Calculated properties

At the LAK on r²SCAN geometries level, a Zn atom (bonded to 3 O and 1 H; to 3 O without the defect; 1.73 Å from the defect) at interstitial H (charge -1; as H on metal; nearest metals Ga at 1.7 Å, Zn at 1.7 Å, Zn at 3.4 Å, In at 3.6 Å and Zn at 3.6 Å) in amorphous InGaZnO4 of low density (4.75 g/cm³) (remark: such values missed their lab check; a learned potential made the glass; usually not the lowest form at this charge) shows a zinc-67 quadrupolar coupling C_Q of -30.0 MHz.